## ScTiN2 (R-3m), dilute Na solute
r2SCAN meta-GGA results
Sc-site substitutional solution enthalpy of Na: -0.04 eV
Sc-site substitutional solution enthalpy of Na at solute saturation: 0.16 eV
volume change per Na atom substituting for Sc: 0.4 Å^3